Calculated properties

Task: estimate the DFT-r2SCAN result for Ba2RhO4 [I4/mmm].
Answer: mean Bader effective charge QB of Ba 1.55 e, mean Bader effective charge QB of Rh 1.57 e and mean Bader effective charge QB of O -1.17 e

Task: estimate the DFT-r2SCAN result for Sr3In3Sn2 [Cmcm].
Answer: dNN(In–Sn) 2.97 Å, dNN(Sr–In) 3.38 Å and dNN(Sr–Sn) 3.49 Å

Q: What does r2SCAN+U give for MgScVO4 [C2/m]?
A: The volume is 11.3 A^3/atom.

Task: estimate the r2SCAN+rVV10 result for Sr2ZnAsP [Cmc21].
Answer: EFG tensor eigenvalue Vzz for Zn 3.94 ×10²¹ V/m², ηQ(Zn) 0.42, Zn quadrupolar coupling constant CQ (absolute value) 11.6 MHz, highest-frequency Zn NQR line 3.37 MHz, EFG tensor eigenvalue Vzz for As -11.1 ×10²¹ V/m² and ηQ(As) 0.65

Task: estimate the DFT-r2SCAN result for LiSn(CO3)(PO4) [P21/m].
Answer: mh* at 9° from [10−1] 8.6 m_0 and mh* at 20° from [101] 12 m_0

Q: What does DFT-r2SCAN give for La2Pd6Si [P-3m1]?
A: The maximum ρλ over the transport axes is 26.4 ×10⁻¹⁶ Ω m².

Task: estimate the r2SCAN+rVV10 result for K3LiU2Te6 [C2/m].
Answer: EFG tensor eigenvalue Vzz for Li 0.01 ×10²¹ V/m²

Task: estimate the r2SCAN+U result for BiZnCrO5 [P21/c].
Answer: mean Bader atomic volume of bismuth 20.1 Å^3, mean Bader atomic volume of zinc 9.0 Å^3, mean Bader atomic volume of chromium 7.8 Å^3 and mean Bader atomic volume of oxygen 14.7 Å^3

Q: What does DFT-r2SCAN give for recoil-free γ-ray resonance absorption by ruthenium-99 in RuPd3As2 [Ibam]?
A: The Ru isomer shift δ (vs. Ru metal) is -0.51 mm/s, the Mössbauer quadrupole coupling of ruthenium is -0.20 mm/s, the EFG tensor eigenvalue Vzz for Ru is -2.57 ×10²¹ V/m² and the ηQ(Ru) is 0.16.

Task: estimate the DFT-r2SCAN result for RaSr2Y6O12 [P-6].
Answer: DOS effective mass md* of the conduction band 1.1 m_0, effective conduction band density of states (300 K) 2.9e+19 cm⁻³, energy separation to the next conduction band 1.10 eV, hole effective mass mh* 7.7 m_0, valence band DOS mass 13 m_0 and valence-band effective DOS at room temperature 1.1e+21 cm⁻³

Task: estimate the r2SCAN+rVV10 result for ScGeTe3 [P21/m].
Answer: Re εr at 633 nm wavelength 13 and ε″(633 nm) 11

Task: estimate the r2SCAN+rVV10 shifted to the HSE06 gap result for C9H13N5O6 [P-1].
Answer: direct absorption edge (α = 1 μm⁻¹) 3.20 eV, calculated absorption onset relative to the band gap 0.16 eV, direct absorption edge (α = 10 μm⁻¹) 3.21 eV, direct contribution to the absorption coefficient at 589 nm 0.00 per μm and ideal PCE at 0.5 μm absorber thickness (direct transitions only) 2.6 %